DFT results

crystal	space group	case	functional	remark	result
elementary step CH2CHCCH* + * → CH2CHCC* + H* on Mo(110)	-	-	optB88-vdW//rev-vdW-DF2	not checked against measurements	reaction energy (each species adsorbed separately) 0.00 eV
am-Ga2O3	-	Ga atom (neighbours O at 1.87, 1.89, 1.92, 1.97 and 1.99 Å; nearest metal Ga at 2.90 Å; 4.7 Å from the defect) at an O vacancy (charge +1; the missing O was bonded to 3 Ga; nearest metals Ga at 1.7 Å, Ga at 2.1 Å, Ga at 2.4 Å, Ga at 3.2 Å and Ga at 3.4 Å)	LAK on r2SCAN geometries	a learned potential made the glass; this form is never the stable one in HSE06	net s spin on the atom (in its PAW sphere) 0.007 electrons; net p spin on the atom (in its PAW sphere) 0.006 electrons; net d spin on the atom (in its PAW sphere) 0.001 electrons
the gas-phase reaction BCl2(OiPr) → BHCl2 + Me2CO	-	-	ωB97M-V//PBE0-D3(BJ)	not checked against measurements	activation enthalpy at 298 K (one step) 204.9 kJ/mol; Gibbs energy of activation at 298 K and 1 bar (one step) 204 kJ/mol; Gibbs energy of activation at 500 K and 1 bar (one step) 204 kJ/mol; Gibbs energy of activation at 700 K and 1 bar (one step) 205 kJ/mol
Al2O3/In0.5Ga0.5As(110) interface	-	O atom (bonded to 3 Al at 1.71 to 1.85 Å; 5.3 Å into the amorphous Al2O3 from the interface) in a stack	hybrid DFT (HSE06)	one small model of the interface; the alloy is an ordered stand-in	intrinsic-atomic-orbital (IAO) charge of O (ground state) -0.91 e
(111) face of bare rhodium	-	ordered monolayer of the thiol C4H10S (R-SH → RS* + ½ H2, R = butyl), coverage 4.6 molecules nm⁻², 2 per surface cell	rev-vdW-DF2	not checked against measurements	reaction energy per molecule (from the uncoated surface and the gas, negative if favourable) -2.20 eV; reaction energy per area (from the uncoated surface and the gas, negative if favourable) -10.1 eV/nm²; work function of the uncoated surface 5.46 eV
Mn substituting for Rh at the Σ3 (111)[1-10] symmetric tilt grain boundary in CsCl-type RhAl	-	most stable site, one solute atom per 0.61 nm²	DFT (r2SCAN)	-	shortest Mn-Al distance from the solute 2.78 Å; shortest Mn-Rh distance from the solute 3.07 Å; Hirshfeld magnetic moment of the Mn solute 3.70 μB; Voronoi volume of the Mn solute 16.9 Å³
2H-MoS2	#194	interstitial Pt, atoms exchanged with reservoirs of the pure elements	rev-vdW-DF2 with HSE06 band edges	a lower state may be missing; not checked against measurements	formation energy with Fermi level in mid gap 1.82 eV; most stable charge with Fermi level in mid gap 0.00 e
•Ge≡O3 defect near the GeO2/Ge(001) interface	-	3.7 Å into the amorphous GeO2 from interface 2, total charge 0, reaction: Ge-H → bare Ge + H on a nearby anion	HISS	one path at one site in one model; not checked against measurements	forward barrier 1.38 eV; reverse barrier 0.09 eV; reaction energy (final less initial state) 1.29 eV
gas-phase dissociative electron attachment e⁻ + AsH2(NHtBu) → AsH(NHtBu)⁻ + H	-	-	B2GP-PLYP-D3(BJ)//ωB97X-D3(BJ)	not checked against measurements	thermochemical threshold energy at 0 K 1.95 eV
diamond cubic Si	Fd-3m	C on Si's site next to a vacancy of Si, charge -1, spin 1/2, about Cs symmetry, nucleus: Si with 4 Si at 2.35 to 2.36 Å, 3.81 Å from the atom with the most spin, mean of 2 alike	hybrid DFT (HSE06)	the isotropic part lacks core polarization	isotropic ²⁹Si hyperfine coupling a -31.9 MHz; axial ²⁹Si hyperfine coupling b (A∥ = a + 2b) -4.72 MHz
Si DB with Si_2O backbonding near the interface of HfO2/SiO2/Si(001)	-	d = 0.5 Å into Si, interface 4: lower Si(001)/SiO2	hybrid DFT (HSE06)	one site in one model	net spin moment (charge state -1) 0.00 μB; length of the Si atom's shortest bond, to O (charge state -1) 1.697 Å; intrinsic atomic orbital (IAO) charge of the Si atom (charge state -1) 0.20 e
gas-phase dissociative ionization e⁻ + Hf(CF3)(OMe)3 → Hf(OMe)3 + CF3⁺ + 2 e⁻	-	-	PBE0-D3(BJ)//ωB97X-D3(BJ)	not checked against measurements	thermochemical threshold energy at 0 K 12.42 eV